Ni2PtSi6 (0 0 1) surface (C2/c), non-spin-polarized / r2SCAN / work function 4.6 eV
Pt2Zn (1 0 1) surface (P2/m) / r2SCAN / work function 5.3 eV
MnGa6 (P21/m), (001) surface / r2SCAN / work function 4.2 eV
Zr2SiAs (P63/mmc), (10-11) surface / r2SCAN / work function 3.8 eV
Pd3AgSn4 (11-20) surface (P63/mmc) / r2SCAN / work function 4.2 eV
Ti3Mo2Tc2 (01-15) surface (R-3m) / r2SCAN / work function 3.6 eV
CuPS (0 1 0) surface (Pnma) / r2SCAN / work function 5.3 eV
Nb2Al2C (01-12) surface (P-3m1) / r2SCAN / work function 4.1 eV
Li2B3C2N (Cmcm), (001) surface / r2SCAN / work function 1.2 eV
Hf2TiGe2 (1 1 1) surface (P4/mbm) / r2SCAN / work function 4.2 eV
Y2RuIr3 (12-32) surface (R-3m) / r2SCAN / work function 3.8 eV
Y2ThNi2 (2 0 -1) surface (C2/m) / r2SCAN / work function 2.8 eV